r2SCAN gives Ba2Mg6Si3 in P-62m an unscreened intraband plasma energy of 2.12 eV, a smallest principal Drude plasma energy ħω_p of 1.61 eV, a ħω of the lowest plasmon of 11.33 eV, an αs (opaque sample) of 52 %, a daylight transmittance of a 10 nm film of 20 % and a width of the hyperbolic frequency range of 0.00 eV.

r²SCAN+rVV10 predicts that rhombohedral K3Ho3US8 in R-3m has a DOS effective mass md* of the conduction band of 8.5 m_0, a conduction-band effective DOS at 300 K of 6.2e+20 cm⁻³, an energy of the next same-spin conduction band above the lowest conduction band of 0.12 eV, a mh of 22 m_0, a m*_DOS,h of 11 m_0 and an effective density of states at the valence band edge at 300 K of 8.7e+20 cm⁻³.

r2SCAN predicts that orthorhombic ZrOsP in Pnma has a maximum ρλ over the transport axes of 23.4 ×10⁻¹⁶ Ω m².

r2SCAN predicts that monoclinic IrBiAs in P21/c has a C44 of 73.3 GPa, a C55 of 70.0 GPa, a C66 of 92.7 GPa, a C15 of 10.5 GPa, a C25 of -20.1 GPa and a C35 of -17.0 GPa.

r²SCAN+rVV10 gives Rh3Bi14 in Fddd a rhodium 4d occupation number per atom of 8.5, an occupied Rh 4d band center relative to the Fermi level of -2.57 eV, a bismuth 6s occupation number per atom of 1.9, an occupied Bi 6s band center relative to the Fermi level of -10.93 eV, a bismuth 6p occupation number per atom of 3.0 and an occupied Bi 6p band center relative to the Fermi level of -3.02 eV.

HSE06 predicts that monoclinic PuS2I2 in C2/m has a calculated VBM–CBM gap of 1.34 eV.

r2SCAN predicts that tetragonal Ti2NbRu in P4/mmm has an average volume per atom of 15.9 Å³ per atom.

r2SCAN predicts that monoclinic La2Ru2B2C in C2/m has a C11 of 236 GPa, a C12 of 71.2 GPa, a C13 of 73.1 GPa, a C22 of 184 GPa, a C23 of 73.2 GPa and a C33 of 160 GPa.